{"compound": "alpha-Al₂O₃", "space_group": "No. 167", "system": "N-on-O substitution next to a Ca-on-Al substitution, charge -1, spin 1/2, about C1 symmetry, nucleus: O with 4 Al at 1.85 to 1.99 Å, 2.59 Å from the atom with the most spin", "method": "PBEsol on HSE06 geometries", "¹⁷O A_iso [MHz]": -10.9, "uniaxial hyperfine constant b of the oxygen-17 nucleus (A∥ = a + 2b) [MHz]": -9.07, "quadrupolar coupling constant χ of oxygen-17 [MHz]": 1.97, "Voronoi spin population of the atom [electrons]": 0.054}